Simulation summary

Calculations on a barium dopant on a lead site in PbZrO₃ in Pbam (4h lattice site, first shell of 8 O atoms, mean neighbour separation 2.73 Å) with DD-RSH-CAM (remark: a further charge may be stable) yield an only stable charge state q of 0.00 e.

Calculations on the reaction SiH₃Cl* → SiH₃* + Cl* on Si-terminated TaSi₂(10-12) precovered with 3.9 N(CH₃)₂ per nm² (in-plane cell area 1.53 nm²) with r²SCAN+rVV10//rev-vdW-DF2 (remark: the same calculation in rev-vdW-DF2 missed its lab check on clean surfaces' barriers; a pose with a barely broken bond is lower; an adsorbed state may be short-lived; the layer rearranges into a higher form than its reference, and a lower one may exist) yield an Ea from the adsorbed reactant of 0.98 eV.

With optB88-vdW//rev-vdW-DF2, we obtain for the reaction CH* → C* + H* on Al-terminated γ-TiAl(110) precovered with 15.3 Al per nm² (in-plane cell area 1.37 nm²) (remark: the same calculation in rev-vdW-DF2 missed its lab check on clean surfaces' barriers) an Ea from the adsorbed reactant of 1.55 eV, a reverse reaction barrier with respect to separately adsorbed products of 1.79 eV and a change in apparent activation energy relative to the clean surface, both measured from the gas phase of 0.70 eV.

With transition-state theory with Eckart tunneling on PW6B95-D3(BJ)//ωB97X-D3(BJ), we obtain for the gas-phase reaction Al(CH3CH(CH3)O)(CH3)2 + Si(NH2)(OSiH3)3 → Al(CH3CH(CH3)O)(CH3)(NH2) + Si(CH3)(OSiH3)3 (second reactant: a molecular model of an amino group on oxide; surface modeled: silicon oxynitride) (remark: not checked against measurements) a log10 of the high-pressure-limit rate constant (cm³ molecule⁻¹ s⁻¹) at 100 °C of -21.9, a log10 of the high-pressure-limit rate constant (cm³ molecule⁻¹ s⁻¹) at 200 °C of -21.4, a log10 of the high-pressure-limit rate constant (cm³ molecule⁻¹ s⁻¹) at 300 °C of -21.0 and a log10 of the high-pressure-limit rate constant (cm³ molecule⁻¹ s⁻¹) at 400 °C of -20.6.

Calculations on Ba-substituted m-phase Hf₀.₅Zr₀.₅O₂ (P21/c) with a Ba cation fraction of 3.12% and a compensating O-vacancy fraction of 1.56% (epitaxial constraint: polar phase (001), biaxial strain +3%, orientation of lowest energy for this phase, 1 SQS, Zr₁₆Hf₁₅BaO₆₃) with r²SCAN+rVV10 yield an average bond length of Hf of 2.126 Å.

Calculations on Pt at one N site 0.8 Å deep in the N-terminated ε-TaN(10-11) slab (Pt displaced from the lattice site after relaxation) with BEEF-vdW on rescaled rev-vdW-DF2 geometries (remark: the same calculation in rev-vdW-DF2 missed its lab check on pure metals) yield a replacement energy of N by Pt, with solid Pt as the Pt source and gaseous NH₃ minus 3/2 H₂ as the N reservoir of 0.83 eV and a ΔE_seg (this site minus the equivalent site at 4.8 Å depth) of -5.76 eV.

With r2SCAN, we obtain for an In atom (with a share of the trapped electrons; neighbours O at 2.13, 2.19, 2.19 and 2.22 Å; nearest metal In at 3.01 Å; 1.68 Å from the defect) at an O vacancy (charge 0; the missing O was bonded to 3 In; nearest metals In at 1.7 Å, In at 1.9 Å, In at 2.0 Å, In at 3.6 Å and Zn at 3.7 Å) in amorphous multicomponent oxide with In, Ga and Zn cations in a mole ratio of 3:1:1 (remark: a learned potential made the glass) a ns(defect) − ns(no defect) within the same atom's sphere of 0.07.

With r²SCAN on HSE06 geometries, we obtain for a niobium dopant on a hafnium site paired with a scandium dopant on a hafnium site in monoclinic HfO₂ (charge +1, spin 1/2, about C1 symmetry, nucleus: O with 3 Hf at 2.03 to 2.16 Å, 2.83 Å from the atom with the most spin) an electric quadrupole interaction constant eQV_zz/h of O-17 of -1.11 MHz and a spin-up minus spin-down electron count in the atom's Voronoi cell of 0.053 electrons.

With ωB97M-V//r²SCAN+rVV10, we obtain for O₃ on the bare GaSb(110) surface (molecular adsorption, coverage 0.63 nm⁻²) (remark: the same calculation in r2SCAN+rVV10 missed its lab check; at best metastable, as a reacted form is lower in r2SCAN+rVV10; a bond of the surface opens) an adsorption energy E_ads (negative = exothermic) of -2.54 eV.

With r²SCAN+rVV10, we obtain for the band of the antisymmetric deformation of CH3 bonded to Al (4 modes per cell) at the reacting site after the step O-H* + AlMe3 → O-AlMe2* + CH4 on a-InGaZnO₄ (6.9 OH/nm²) (in-plane cell area of 1.2 nm²) (remark: not checked against measurements; one small patch, and a learned potential made the glass; the product may have lower forms) an integrated IR absorption intensity per cell, polarised along the surface normal of 2.2 km/mol.

With r²SCAN+rVV10//rev-vdW-DF2, we obtain for the decomposition of AlH(CH₃)₂* to Al(CH₃)₂* + H* over Al/Co-terminated CoAl(110) in the presence of preadsorbed atomic chlorine (6.6 atoms/nm²) (in-plane cell area 0.91 nm²) (remark: the same calculation in rev-vdW-DF2 missed its lab check on clean surfaces' barriers; the slab's lower magnetic state isn't used; it binds differently on the clean surface) a change in apparent activation energy relative to the clean surface, both measured from the gas phase of 0.78 eV.

Calculations on the Mn-decorated bcc Mo Σ11(113)[1-10] symmetric tilt GB (taking the place of molybdenum atoms, 3.04 solute atoms per square nanometre) with LDA + Landauer transport (remark: the same calculation in r2SCAN missed its lab check on pure metals' clean boundaries; the functionals differ widely on the added resistance; what a magnetic solute adds depends strongly on the functional; the functionals differ on the solute's moment; may not be converged; its magnetic state is unsure) yield a spin-up specific resistance of 1.70 fΩ m² and a spin-down resistance-area product of 1.70 fΩ m².

Calculations on an O atom (bonded to 3 Ga; 3.77 Å from the defect) at an O vacancy holding one H (charge -1; as H on metal; the missing O was bonded to 3 Ga; nearest metals Ga at 1.9 Å, Ga at 1.9 Å, Ga at 2.0 Å, Ga at 2.6 Å and Ga at 3.2 Å) in amorphous Ga2O3 with r2SCAN (remark: such values missed their lab check; a learned potential made the glass; metals trap two of the electrons) yield a nuclear quadrupole coupling constant C_Q of ¹⁷O of 5.01 MHz and a quadrupolar asymmetry of 0.20.

Calculations on a C atom (bonded to 3 H and C) of intact adsorbed EtCOOH on (2×2) phase of fcc-site O on Ir(111) at 1/4 ML coverage (surface concentration Γ = 0.98 nm⁻²) with r²SCAN ΔSCF on r²SCAN+rVV10 geometries (remark: its lab check passed, but had no case like this; at best metastable, as a reacted form is lower; the hole is probably overscreened in this small cell) yield a C 1s BE (vs. EF, one-point calibration to experiment) of 284.75 eV.

Calculations on the band of the wag of CH2 bonded to C and Si (mixed with the rock of CH3 bonded to C; twist of CH2 bonded to C and Si; 2 modes per cell) at the reacting site after the step O-H* + Si(nPr)Cl3 → O-Si(nPr)Cl2* + HCl on (0001)-oriented α-Al₂O₃ with a hydroxylated surface (15.3 bridging OH sites/nm²) (in-plane cell area of 1.4 nm²) with PBEsol (remark: such values missed their lab check in r2SCAN+rVV10; the product may have lower forms) yield an intensity-weighted mean harmonic frequency of 1163 cm^-1.

Calculations on a shorted capacitor of monoclinic (P21/c) Hf0.5Zr0.5O2 (001) between Rh(110) electrodes (8 cation planes thick, ordered alloy, clamped to the polar phase's lattice, twofold axis a along the polar phase's long axis, fcc Rh strained to fit the film, abrupt single-domain model) with PBEsol on r²SCAN+rVV10 geometries (remark: not checked against measurements) yield an E − E_polar for the same capacitor stack of -48 meV per formula unit and a part of the energy relative to the polar capacitor that comes from the two interfaces and the field of 0.01 J/m^2.

Calculations on an aluminum dopant on a tin site paired with a fluorine dopant on an oxygen site in tetragonal rutile SnO₂ (charge +1, spin 1/2, about Cs symmetry, nucleus: O with 1 Al at 2.04 Å and 2 Sn at 2.24 Å, with the most spin) with r²SCAN on HSE06 geometries yield an electric quadrupole interaction constant eQV_zz/h of O-17 of -9.18 MHz and a spin-up minus spin-down electron count in the atom's Voronoi cell of 0.705 electrons.

With DD-r²SCAN, we obtain for an iron dopant on a magnesium site in MgO in Fm-3m (N↑ − N↓ equivalent to 4 μB at q = +2 and 5 μB at q = +1) (remark: from an extrapolated curve; such values missed their lab check) a Franck–Condon energy EFC in final charge state +2, from the ground-state geometry of initial charge state +1 of 1.20 eV and a Huang–Rhys factor on the q = +2 potential energy surface, starting from the q = +1 structure of 18.

Calculations on lanthanum diffusing by the vacancy mechanism in Ti₂CN in I4₁/amd (atomically ordered alloy, impurity substituting for titanium and paired with a vacant titanium site) with PBEsol on r²SCAN geometries (remark: the same calculation in r2SCAN missed its lab check; diffusion in real samples may be far faster) yield an activation energy for diffusion including the vacancy formation energy relative to bulk titanium of 9.92 eV.

Calculations on the reaction Mo(NH3)Cp2* → MoCp2* + NH3* on Mo/N-terminated β-Mo2N(001) with r²SCAN+rVV10//rev-vdW-DF2 (remark: this method puts whole depositions too far uphill; an adsorbate's ring lies on the surface, and has nearly left its metal; the program warned about an electronic state) yield a ΔrE for separately adsorbed species of -0.72 eV.

With rev-vdW-DF2, we obtain for an adsorbed Bi3 cluster on the basal plane of monolayer 1T-SnS₂ (most stable cluster geometry obtained, surface reaction not included) (remark: the same calculation in r2SCAN+rVV10 missed its lab check) an energy released per atom on forming the adsorbed cluster from free gas-phase atoms (positive if exothermic) of 2.26 eV.

With RPBE on r²SCAN geometries, we obtain for an iron dopant on an aluminum site in IrAl in Pm-3m (remark: not checked against measurements) a solution energy of Fe relative to bulk Fe and bulk Al of 1.60 eV.

With optB88-vdW//rev-vdW-DF2, we obtain for the reaction HCOOH* → CHOH* + O* on Ru(0001) precovered with 5.9 Cl per nm² (1.02 nm² cell) (remark: not checked against measurements; an adsorbed state may be short-lived) a ΔrE for separately adsorbed species of 0.18 eV.

Calculations on the ligand transfer F* + Si(CH3)4 → CH3* + SiF(CH3)3, which hands CH3 to a top Hf atom (originally bonded to 6 F) on amorphous HfOF2 (1.39 nm² cell) with HSE06-D3(BJ)//r²SCAN+rVV10 (remark: r2SCAN+rVV10 missed its lab check on barriers; a higher saddle may lie on the way; one site of one small amorphous model; the barrier may be largely the molecule's release from another site) yield an activation energy from the adsorbed state of 2.12 eV, a transition-state energy relative to the separated reactants of 1.26 eV, a transition-state energy relative to the adsorbed products of 1.31 eV and an overall barrier including desorption (largest rise from any state to a later one) of 2.12 eV.

With ωB97M-V//r²SCAN+rVV10, we obtain for the etch step *GaCl2 + HCl(g) → *GaCl2-Cl + H (on 1 P), where Cl is shared with Ga (HCl splitting its H-Cl bond; once the site has reacted with 2 HCl) on clean (110) surface of GaP (surface area of 1.25 nm² per cell) (remark: not checked against measurements) an adsorption energy of the reactant in the initial state, negative when bound of -0.62 eV and a product energy with respect to the separated reactants of -0.99 eV.

With r2SCAN, we obtain for a vanadium dopant on a tungsten site in W₂N in I4₁/amd (remark: not checked against measurements; the host's order may not be its lowest; the ideal crystal is unstable in this method) a solution energy of V relative to bulk V and bulk W of -1.57 eV.

Calculations on a Ga atom (bonded to 4 O; 3.78 Å from the defect) at an O vacancy with one H 3.5 Å away (charge -1; as H on metal; the missing O was bonded to 2 Ga and 1 Zn; the metals nearest to the vacant site are Ga at 1.3 Å, Ga at 1.8 Å, Zn at 2.1 Å, Ga at 3.2 Å and Ga at 3.5 Å) in amorphous Ga-Zn oxide (Ga:Zn = 2:1) with HSE06 on r²SCAN geometries (remark: such values missed their lab check; a learned potential made the glass; metals trap two of the electrons; the sign means little, as η is near 1) yield a ⁷¹Ga QCC (C_Q) of -14.8 MHz.

Calculations on an isolated Au adatom on single-layer MoSe₂ with HSE06//r²SCAN+rVV10 (remark: the same calculation in r2SCAN+rVV10 missed its lab check on barriers) yield a lowest hopping diffusion barrier of 0.014 eV.

With PBEsol ΔSCF on r²SCAN+rVV10 geometries, we obtain for a surface P atom (bonded to 3 In, and to Si of the adsorbate; 0.4 Å below the adsorbate-free surface's top heavy atom) beside reacted Si2Cl6 (split into Cl5Si2 (on P) and Cl (on In)) on clean (110) surface of InP (surface concentration Γ = 0.68 nm⁻²) (remark: its lab check passed, but had no case like this; other products may be lower) a P 2p3/2 binding energy (referenced to the vacuum level of the adsorbate-free surface, calibrated to one measured line) of 134.03 eV and a P 2p3/2 binding energy shift relative to the substrate peak of 0.52 eV.

Calculations on As substituting for one Zr atom at a depth of 4.3 Å in Si-terminated ZrSi₂(021) (c shortest, b longest axis (c < a < b)) with RPBE on rescaled rev-vdW-DF2 geometries (remark: the same calculation in rev-vdW-DF2 missed its lab check on pure metals) yield a substitutional impurity formation energy (μ_As set by gaseous AsH₃ minus 3/2 H₂, μ_Zr by bulk solid Zr) of 4.02 eV.

With optB86b-vdW on r²SCAN geometries, we obtain for Zr in solid solution in MoC in P-6m2 (chemical-potential range limited by precipitation of the pure elements or by vacancies forming spontaneously, without other compounds as competing phases) (remark: the same calculation in r2SCAN missed its lab check) an equilibrium activation energy Q for diffusion via Mo vacancies in the Mo-rich limit, measured from its lowest-energy site of 8.69 eV and an equilibrium activation energy for diffusion by the Mo vacancy mechanism, relative to its most stable site (C-rich limit) of 8.24 eV.

Calculations on interstitial H near the interface of HfO2 on GaN(0001) (0.1 Å into the GaN from interface 2, the N face, (000-1), of GaN against HfO2, bonded to 1 N at charge +1, bonded to 2 Hf at charge -1) with HSE06 (remark: one site in one model; one charge is only metastable; the H stays a proton, with its electrons on the stack's own atoms; this method missed its lab check) yield an energy of the +1/0 transition level relative to the valence-band edge of GaN of 3.83 eV, an energy from the +1/0 defect transition level up to the GaN CBM of -0.62 eV, an ε(+1/0) − E_VBM, a-HfO₂ of 4.52 eV and a trap level (+1/0) below EC of a-HfO₂ of 1.04 eV.